Q: What does HSE06 hybrid DFT give for the point defect Cd_Sn in tetragonal rutile tin dioxide (charge 0, spin 1, about D2h symmetry, nucleus: Sn with 6 O at 2.06 Å, 3.72 Å from the atom with the most spin, mean of 4 alike)?
A: The net spin on the atom (in its Voronoi cell) is -0.001 electrons.

Q: What does PBEsol on HSE06 geometries give for Mo on Zr's site in monoclinic ZrO2 [P21/c] (charge +1, spin 1/2, about C1 symmetry, nucleus: Zr with 7 O at 2.03 to 2.28 Å, 3.32 Å from the atom with the most spin)?
A: The net spin on the atom (in its Voronoi cell) is 0.002 electrons.

Q: What does PBEsol on HSE06 geometries give for the (Zr_Al–Si_Al) defect complex in α-alumina (charge +1, spin 1/2, about C1 symmetry, nucleus: Al with 6 O at 1.84 to 1.98 Å, 3.57 Å from the atom with the most spin) (remark: this charge is never the stable one)?
A: The net spin on the atom (in its Voronoi cell) is 0.003 electrons.

Task: estimate the DD-PBE0 on HSE06 geometries result for the (F_O–Al_La) defect complex in hexagonal lanthanum oxide [P-3m1] (charge 0, spin 1/2, on the O site with 6 La at a mean 2.73 Å, about C1 symmetry, nucleus: La with 7 O at 2.33 to 2.74 Å, 6.68 Å from the atom with the most spin) (remark: the cell is far too small for this state).
Answer: net spin on the atom (in its Voronoi cell) 0.005 electrons

Q: What does DD-PBE0 on HSE06 geometries give for the (Cuᵢ–Sn_Si) defect complex in diamond cubic silicon [Fd-3m] (charge 0, spin 1/2, about C2v symmetry, nucleus: Si with 4 Si at 2.36 to 2.38 Å and 1 Cu at 2.77 Å, 2.77 Å from the atom with the most spin) (remark: probably depends on the cell's size)?
A: The net spin on the atom (in its Voronoi cell) is 0.014 electrons.

Q: What does DD-PBE0 on HSE06 geometries give for interstitial Zn in zinc-blende SiGe [F-43m] (an ordered alloy, charge +1, spin 1/2, about Td symmetry, nucleus: Si with 4 Ge at 2.40 Å, 4.63 Å from the atom with the most spin, mean of 12 alike)?
A: The net spin on the atom (in its Voronoi cell) is 0.012 electrons.

Task: estimate the HSE06 hybrid DFT result for Si-site vanadium in 4H-silicon carbide [P6₃mc] (4H polytype, charge -1, spin 1, on the quasi-cubic site of Si, about C3v symmetry, nucleus: Si with 4 C at 1.85 to 1.91 Å, 3.05 Å from the atom with the most spin, mean of 3 alike).
Answer: net spin on the atom (in its Voronoi cell) 0.007 electrons, net s spin on the atom (in its PAW sphere) 0.004 electrons and net p spin on the atom (in its PAW sphere) 0.003 electrons

Q: What does HSE06 hybrid DFT give for the (Mg_Hf–La_Hf) defect complex in ordered Hf₀.₅Zr₀.₅O₂ [Pc] (polar orthorhombic phase, Hf and Zr in alternate (001) planes, charge 0, spin 1/2, about C1 symmetry, nucleus: La with 8 O at 2.20 to 2.98 Å, part of the defect, 4.46 Å from the atom with the most spin) (remark: a lower, rearranged state exists)?
A: The net spin on the atom (in its Voronoi cell) is 0.000 electrons.

Task: estimate the HSE06 hybrid DFT result for the (Sn_Hf–Nb_Hf) defect complex in monoclinic hafnium oxide [P2₁/c] (charge -2, spin 1/2, about C1 symmetry, nucleus: Nb with 7 O at 1.95 to 2.28 Å, part of the defect and with the most spin).
Answer: net spin on the atom (in its Voronoi cell) 0.767 electrons, net s spin on the atom (in its PAW sphere) 0.005 electrons, net p spin on the atom (in its PAW sphere) 0.006 electrons and net d spin on the atom (in its PAW sphere) 0.749 electrons

Q: What does DD-PBE0 on HSE06 geometries give for the point defect Cd_Ge in diamond-cubic germanium [Fd-3m] (at the measured lattice, charge -1, spin 1/2, about Cs symmetry, nucleus: Cd with 4 Ge at 2.51 to 2.58 Å, part of the defect, 2.58 Å from the atom with the most spin) (remark: probably depends on the cell's size; sensitive to the k-mesh)?
A: The net spin on the atom (in its Voronoi cell) is 0.067 electrons.

Q: What does r2SCAN on HSE06 geometries give for C on Si's site next to Ge on Si's site in β-Si3N4 [P63/m] (charge +1, spin 1/2, about C1 symmetry, nucleus: Si with 4 N at 1.72 to 1.73 Å, 1.72 Å from the atom with the most spin)?
A: The net spin on the atom (in its Voronoi cell) is 0.007 electrons.

Q: What does PBEsol on HSE06 geometries give for the point defect Ni_Si in disilicon dinitride oxide (Si₂N₂O) [Cmc2₁] (charge -1, spin 3/2, about C1 symmetry, nucleus: Si with 1 O at 1.63 Å and 3 N at 1.69 to 1.73 Å, 3.05 Å from the atom with the most spin)?
A: The net spin on the atom (in its Voronoi cell) is 0.014 electrons.

Q: What does r2SCAN on HSE06 geometries give for the (S_O–N_O) defect complex in α-quartz silica [P3₂21] (charge 0, spin 1/2, about C1 symmetry, nucleus: Si with 2 O at 1.61 to 1.62 Å, 1 N at 1.68 Å and 1 S at 2.09 Å, 1.68 Å from the atom with the most spin)?
A: The net spin on the atom (in its Voronoi cell) is -0.006 electrons.

Q: What does PBEsol on HSE06 geometries give for the point defect Tc_Ti in rutile (titanium dioxide) (charge -1, spin 1, about D2h symmetry, nucleus: Ti with 6 O at 1.86 to 2.05 Å, 2.84 Å from the atom with the most spin, mean of 2 alike)?
A: The net spin on the atom (in its Voronoi cell) is -0.025 electrons.

Q: What does PBEsol on HSE06 geometries give for the (Te_P–O_P) defect complex in 3C-gallium phosphide (charge +1, spin 1/2, about C1 symmetry, nucleus: Te with 4 Ga at 2.63 to 2.67 Å, part of the defect, 4.43 Å from the atom with the most spin) (remark: this charge is never the stable one)?
A: The net spin on the atom (in its Voronoi cell) is 0.012 electrons.

Task: estimate the DD-PBE0 on HSE06 geometries result for the point defect Mo_Ga in α-gallium nitride (charge +1, spin 1, about C3v symmetry, nucleus: Mo with 4 N at 1.97 to 2.02 Å, part of the defect and with the most spin).
Answer: net spin on the atom (in its Voronoi cell) 1.544 electrons

Q: What does PBEsol on HSE06 geometries give for Re on Al's site in wurtzite AlN [P63mc] (charge +3, spin 1/2, about Cs symmetry, nucleus: Re with 4 N at 1.85 to 1.89 Å, part of the defect and with the most spin)?
A: The net spin on the atom (in its Voronoi cell) is 0.599 electrons.

Q: What does HSE06 hybrid DFT give for Mg on Ga's site next to a vacancy of As in zinc-blende GaAs [F-43m] (charge +1, spin 1/2, about C3v symmetry, nucleus: Ga with 4 As at 2.47 to 2.49 Å, 3.82 Å from the atom with the most spin, mean of 3 alike) (remark: this charge is never the stable one; not fully relaxed)?
A: The net spin on the atom (in its Voronoi cell) is 0.006 electrons, the net s spin on the atom (in its PAW sphere) is 0.001 electrons, the net p spin on the atom (in its PAW sphere) is 0.003 electrons and the net d spin on the atom (in its PAW sphere) is 0.001 electrons.

Q: What does HSE06 hybrid DFT give for the (Ti_Hf–B_Si) defect complex in hafnon (hafnium silicate) (charge 0, spin 1/2, about Cs symmetry, nucleus: Si with 4 O at 1.62 to 1.64 Å, 3.14 Å from the atom with the most spin) (remark: a lower, rearranged state exists)?
A: The net spin on the atom (in its Voronoi cell) is -0.001 electrons.

Q: What does r2SCAN on HSE06 geometries give for the point defect Hᵢ in cubic indium phosphide [F-43m] (charge 0, spin 1/2, about C3v symmetry, nucleus: P with 4 In at 2.55 to 2.56 Å, 6.49 Å from the atom with the most spin, mean of 3 alike) (remark: this charge is never the stable one)?
A: The net spin on the atom (in its Voronoi cell) is 0.017 electrons.